tetragonal PdAuAgIn in No. 119, (100) slab, 10.4 Å thick / r2SCAN / vacuum work function 4.4 eV
trigonal Cu$_2$Al in No. 164, (10$\bar{1}$0) slab, 3.6 Å thick / LDA / vacuum work function 4.1 eV
LaYAgAl in F-43m, (110) surface, 7.8 Å film / HSE06 (remark: doubtful: the cell's symmetry or starting geometry may have kept it from a lower structure) / vacuum work function 3.4 eV
orthorhombic Zr$_3$AlN in No. 63, (110) slab, 12.8 Å thick / r2SCAN+SOC / vacuum work function 3.3 eV
tetragonal Ga$_2$Al in No. 123, (001) slab, 18.4 Å thick / PBEsol / vacuum work function 4.3 eV
orthorhombic ZrAuAl$_2$ in No. 63, (100) slab, 10.2 Å thick / r2SCAN / vacuum work function 4.4 eV
Pt6Ni5Al in C2/m, (100) surface, 12.9 Å film / BEEF-vdW / vacuum work function 5.4 eV
ScCoC$_2$, thin (100)-oriented layer, about 12 Å thick, with nickel in place of the outermost cobalt / r2SCAN / vacuum work function 3.7 eV